Computed values

r²SCAN+rVV10 run on a bilayer of WSSe (S-W-Se from the bottom) on WSSe (Se-W-S from the bottom) with its upper layer shifted 1/6 of the cell's long diagonal from AbA AbA stacking, at +2% biaxial strain, sites lettered from the bottom, anions in capitals, AbA BcB is at 1/3 (remark: not checked against measurements) finished: energy relative to AbA BcB stacking = 49.03 meV per unit cell, interlayer spacing between the facing atomic planes = 3.441 Å, electrostatic potential step (vacuum above minus below) = -11.4 mV
optB86b-vdW run on bilayer of H-MoSeTe (Se-Mo-Te from the bottom) on H-MoSeTe (Te-Mo-Se from the bottom) in AbA AbA stacking, sites labeled bottom to top, uppercase for anions and lowercase for cations (remark: not checked against measurements; sensitive to the choice of valence shells) finished: energy relative to AbA BcB stacking = 89.26 meV per unit cell, interlayer spacing between the facing atomic planes = 3.761 Å
HSE06-D3(BJ) on r²SCAN+rVV10 geometries run on bilayer of H-MoSTe (Te-Mo-S from the bottom) on MoSe2 midway between AbA BcB and AbA CaC stacking, stacking order: bottom → top, anions: uppercase, in-plane lattices: strained to match (remark: not checked against measurements; sensitive to the layer spacing, which this method didn't relax) finished: energy relative to AbA BcB stacking = 21.63 meV per unit cell
r²SCAN+rVV10 run on bilayer of H-MoSTe (S-Mo-Te from the bottom) on H-MoSTe (Te-Mo-S from the bottom) with its upper layer shifted 5/12 of the cell's long diagonal from AbA AbA stacking, sites lettered from the bottom, anions in capitals, AbA BcB is at 1/3 (remark: not checked against measurements) finished: energy relative to AbA BcB stacking = 10.14 meV per unit cell, interlayer spacing between the facing atomic planes = 3.056 Å, electrostatic potential step (vacuum above minus below) = -51.8 mV
rev-vdW-DF2 run on MoSSe (Se-Mo-S upward) atop MoSSe (S-Mo-Se upward), AbA AbA stacked, under -2% biaxial strain, stacking listed bottom to top, anions in uppercase (remark: not checked against measurements; sensitive to the choice of valence shells) finished: energy relative to AbA BcB stacking = 62.43 meV per unit cell, interlayer spacing between the facing atomic planes = 3.796 Å